r2SCAN+U and HSE06 predicts that Fe3(BO3)2 (Pnnm) has an optical permittivity ε_opt of 3.50, an ionic part of the relative permittivity of 6.44, a refractive index of 1.87, a birefringence magnitude of 0.064, a sub-bandgap reflectance of 0.092 and an electronic polarizability αe of 11.9 Å³ per formula unit.

DFT-HSE06 predicts that Ag2BiO3 (Pnn2) has an optical permittivity ε_opt of 6.83, a refractive index of 2.61, a birefringence magnitude of 0.105, a sub-bandgap reflectance of 0.199 and an electronic polarizability αe of 14.4 Å³ per formula unit.

DFT-r2SCAN gives Y3Ag3TiS8 (R-3m) (remark: has imaginary modes) an optical permittivity ε_opt of 7.53, an ionic part of the relative permittivity of 26.7, a refractive index of 2.74, a birefringence magnitude of 0.164, a sub-bandgap reflectance of 0.217 and an electronic polarizability αe of 54.4 Å³ per formula unit.

DFT-HSE06 predicts that BaGe(BO3)2 (R-3) has an optical permittivity ε_opt of 3.00, a refractive index of 1.73, a birefringence magnitude of 0.089, a sub-bandgap reflectance of 0.072 and an electronic polarizability αe of 11.2 Å³ per formula unit.

DFT-r2SCAN predicts that Sr2Zn2As3 (C2/m) has an optical permittivity ε_opt of 11.1, an ionic part of the relative permittivity of 7.53, a refractive index of 3.34, a birefringence magnitude of 0.241, a sub-bandgap reflectance of 0.290 and an electronic polarizability αe of 30.9 Å³ per formula unit.

DFT-r2SCAN gives B1 GaN an optical permittivity ε_opt of 7.30, an ionic part of the relative permittivity of 45.2, a refractive index of 2.70, a birefringence magnitude of 0.000, a sub-bandgap reflectance of 0.211 and an electronic polarizability αe of 3.03 Å³ per formula unit. In experiments on GaN (P63mc), the refractive index is 2.29 (300 K, infrared). In experiments on GaN (wurtzite, P63mc), the electronic permittivity is 5.35 (high-frequency).

DFT-r2SCAN predicts that AgAlSeS (I2_12_12_1) has an optical permittivity ε_opt of 5.69, an ionic part of the relative permittivity of 2.47, a refractive index of 2.38, a birefringence magnitude of 0.077, a sub-bandgap reflectance of 0.167 and an electronic polarizability αe of 13.3 Å³ per formula unit.

DFT-HSE06 gives GaMoO4 (I41md) an optical permittivity ε_opt of 5.30, a refractive index of 2.30, a birefringence magnitude of 0.071, a sub-bandgap reflectance of 0.156 and an electronic polarizability αe of 8.96 Å³ per formula unit.

DFT-HSE06 predicts that La2CuRuO6 (C2/m) has an optical permittivity ε_opt of 5.69, a refractive index of 2.39, a birefringence magnitude of 0.163, a sub-bandgap reflectance of 0.167 and an electronic polarizability αe of 18.2 Å³ per formula unit.

DFT-r2SCAN gives TiSi2O6 (C2/c) an optical permittivity ε_opt of 3.39, an ionic part of the relative permittivity of 5.42, a refractive index of 1.84, a birefringence magnitude of 0.076, a sub-bandgap reflectance of 0.088 and an electronic polarizability αe of 11.1 Å³ per formula unit.

DFT-r2SCAN gives olivine-type LiScSiO4 an optical permittivity ε_opt of 3.23, an ionic part of the relative permittivity of 7.85, a refractive index of 1.80, a birefringence magnitude of 0.051, a sub-bandgap reflectance of 0.081 and an electronic polarizability αe of 7.61 Å³ per formula unit.

DFT-r2SCAN gives layered perovskite Li2La2Ti3O10 an optical permittivity ε_opt of 5.05, an ionic part of the relative permittivity of 102, a refractive index of 2.25, a birefringence magnitude of 0.116, a sub-bandgap reflectance of 0.148 and an electronic polarizability αe of 26.8 Å³ per formula unit.

DFT-HSE06 predicts that Ba3BiFe2O8 (P-3m1) has an optical permittivity ε_opt of 5.29, a refractive index of 2.30, a birefringence magnitude of 0.051, a sub-bandgap reflectance of 0.155 and an electronic polarizability αe of 32.9 Å³ per formula unit.

DFT-HSE06 gives CaGe2VO7 (C2) an optical permittivity ε_opt of 3.84, a refractive index of 1.96, a birefringence magnitude of 0.050, a sub-bandgap reflectance of 0.105 and an electronic polarizability αe of 15.5 Å³ per formula unit.

DFT-HSE06 predicts that Ca5(PO4)3Cl (P6_3/m) has an optical permittivity ε_opt of 2.79, a refractive index of 1.67, a birefringence magnitude of 0.006, a sub-bandgap reflectance of 0.063 and an electronic polarizability αe of 24.3 Å³ per formula unit. In the lab, it shows a refractive index of 1.6675 (chlorapatite, hexagonal, at 589 nm, along c, synthetic). In the lab, Ca5(PO4)3Cl (chlorapatite) shows a size of the birefringence of 0.0009 (at 589 nm, synthetic).

DFT-HSE06 predicts that M-YTaO4 (C2/c) has an optical permittivity ε_opt of 4.07, a refractive index of 2.02, a birefringence magnitude of 0.111, a sub-bandgap reflectance of 0.114 and an electronic polarizability αe of 8.89 Å³ per formula unit.

DFT-r2SCAN predicts that BaSr2Si3O9 (P-1) has an optical permittivity ε_opt of 2.82, an ionic part of the relative permittivity of 7.13, a refractive index of 1.68, a birefringence magnitude of 0.024, a sub-bandgap reflectance of 0.064 and an electronic polarizability αe of 19.6 Å³ per formula unit.

DFT-HSE06 predicts that Tutton's salt Cs2Ni(SO4)2·6H2O has an optical permittivity ε_opt of 2.26, a refractive index of 1.50, a birefringence magnitude of 0.009, a sub-bandgap reflectance of 0.041 and an electronic polarizability αe of 25.3 Å³ per formula unit. In the lab, it shows a refractive index of 1.5129 (at 589 nm, middle principal value, 298 K) and a size of the birefringence of 0.0075 (monoclinic Tutton's salt, single crystal, at 589 nm).

r2SCAN and r2SCAN+rVV10 gives Cd3BeTe4 (P-43m) an optical permittivity ε_opt of 7.42, an ionic part of the relative permittivity of 2.83, a refractive index of 2.72, a birefringence magnitude of 0.000, a sub-bandgap reflectance of 0.214 and an electronic polarizability αe of 40.6 Å³ per formula unit.

DFT-HSE06 predicts that MgMnO(PO4) (Cc) has an optical permittivity ε_opt of 3.43, a refractive index of 1.85, a birefringence magnitude of 0.274, a sub-bandgap reflectance of 0.089 and an electronic polarizability αe of 9.31 Å³ per formula unit.

DFT-HSE06 gives YTa3N6 (P2_1/m) an optical permittivity ε_opt of 9.96, a refractive index of 3.16, a birefringence magnitude of 0.283, a sub-bandgap reflectance of 0.269 and an electronic polarizability αe of 20.3 Å³ per formula unit.

r2SCAN and r2SCAN+rVV10 gives CaYCuTe2Se (Cmcm) an optical permittivity ε_opt of 8.72, an ionic part of the relative permittivity of 9.03, a refractive index of 2.95, a birefringence magnitude of 0.060, a sub-bandgap reflectance of 0.244 and an electronic polarizability αe of 26.7 Å³ per formula unit.

r2SCAN and r2SCAN+rVV10 predicts that C7H3KN2O6 (C2/c) has an optical permittivity ε_opt of 2.76, an ionic part of the relative permittivity of 1.41, a refractive index of 1.66, a birefringence magnitude of 0.365, a sub-bandgap reflectance of 0.062 and an electronic polarizability αe of 19.1 Å³ per formula unit.

DFT-r2SCAN predicts that Na2Ba2UO2S4 (P-1) has an optical permittivity ε_opt of 4.71, an ionic part of the relative permittivity of 8.13, a refractive index of 2.17, a birefringence magnitude of 0.306, a sub-bandgap reflectance of 0.136 and an electronic polarizability αe of 34.0 Å³ per formula unit.